formula & symmetry & theory & heat of formation [eV atom⁻¹] \\
\hline
Ba4GaNbO8 & P2_1/c & r²SCAN & -2.94 \\
Ca2Zn4In3Al & P-4m2 & r²SCAN & -0.30 \\
CaInGe & P-62m & r²SCAN & -0.51 \\
Cs3Ge2Cl7 & I4/mmm & r2SCAN+rVV10 & -1.70 \\